{"formula": "clean Cu(111) surface", "case": "reaction Ru(EtCp)2 → C14H17Ru* + H* (by C-H scission; Ru(EtCp)2 = bis(ethylcyclopentadienyl)ruthenium) at a full inhibitor layer of butylsilane (bound by SiH3(nBu) → SiC4H11* + ½ H2; 6.1 per nm²), less one molecule per cell,, 1.48 nm² periodic slab model", "xc": "optB88-vdW//r2SCAN+rVV10", "remark": "not checked against measurements; an unconfirmed saddle", "transition-state level, with the zero of energy at the separated reactants [eV]": 1.95, "reaction barrier from the adsorbed state [eV]": 3.08, "TS energy on the inhibited surface relative to that on the uninhibited surface, each at its best site [eV]": 1.78}
{"formula": "clean Ru(0001) surface", "case": "reaction C3H7O* + H2 → iPrOH + H* at a full inhibitor layer of isopropanol (bound by iPrOH → C3H7O* + ½ H2; 3.8 per nm²), 1.57 nm² periodic slab model", "xc": "r2SCAN+rVV10", "q_B(reacting O, TS) from Bader charge analysis [e]": -1.10}